Simulation summary

HSE06 on r²SCAN geometries run on P-4m2 Si₃Ge with 7.5×10²⁰ V atoms/cm³ occupying 6.25% of the Ge positions, chemically ordered alloy, periodic neutral impurities, r2SCAN lattice of the undoped host, spin-orbit coupling neglected (remark: not checked against measurements) finished: calculated band gap Eg of the undoped host = 0.908 eV, calculated occupied–unoccupied gap of the doped cell on the sampled k-grid = 0.633 eV
HSE06 on r²SCAN+rVV10 geometries run on 2H-MoTe2 (P63/mmc) with I on 6.25% of the Te sites (1.6×10²¹ cm⁻³), bulk layered crystal, periodic array of neutral dopants, at the undoped r2SCAN+rVV10 lattice, site symmetry 3m, no spin-orbit coupling (remark: not checked against measurements) finished: calculated band gap Eg of the undoped host = 1.181 eV
HSE06 on r²SCAN geometries run on GaAs (F-43m) with 6.25% of the Ga atoms replaced by Hf (1.4×10²¹ cm⁻³), without spin-orbit coupling, periodic arrangement of neutral dopant atoms, undoped bulk r2SCAN cell dimensions (remark: not checked against measurements) finished: calculated band gap Eg of the undoped host = 1.300 eV, calculated ΔEg on doping (host-like band edges) = 0.339 eV
HSE06 on r²SCAN geometries run on cubic SrTiO₃ (Pm-3m) containing 2.1×10²¹ cm⁻³ substitutional Nb on Ti sites (12.5% site fraction), without spin-orbit coupling, periodic arrangement of neutral dopant atoms, undoped bulk r2SCAN cell dimensions (remark: not checked against measurements) finished: calculated band gap Eg of the undoped host = 3.307 eV
HSE06 on r²SCAN geometries run on Zn-site-doped ZnO (P63mc, [V]/([V]+[Zn]) = 2.78%, N_V = 1.2×10²¹ cm⁻³), without spin-orbit coupling, periodic arrangement of neutral dopant atoms, undoped bulk r2SCAN cell dimensions (remark: not checked against measurements) finished: calculated band gap Eg of the undoped host = 2.514 eV
LAK on r²SCAN geometries run on monoclinic β-Ga₂O₃ (C2/m) with 4.17% of the Ga atoms replaced by Se (1.6×10²¹ cm⁻³), periodically repeated neutral dopants, site with 4 O neighbors and point symmetry m, r2SCAN lattice constants of the pristine host, no SOC (remark: not checked against measurements) finished: calculated band gap Eg of the undoped host = 3.243 eV
TASK on r²SCAN+rVV10 geometries run on 2H-MoTe2 (P63/mmc) with F on 6.25% of the Te sites (1.6×10²¹ cm⁻³), bulk layered crystal, periodic array of neutral dopants, at the undoped r2SCAN+rVV10 lattice, site symmetry 3m, no spin-orbit coupling (remark: not checked against measurements) finished: calculated band gap Eg of the undoped host = 1.085 eV
TASK on r²SCAN geometries run on O-doped 4H-SiC (P6₃mc, 3.0×10²¹ cm⁻³, 6.25% of Si sites substituted), charge-neutral periodic doping, quasicubic site bonded to 4 carbon atoms, cell fixed to the undoped r2SCAN lattice, dopant site symmetry m, no spin-orbit interaction (remark: not checked against measurements) finished: calculated band gap Eg of the undoped host = 2.955 eV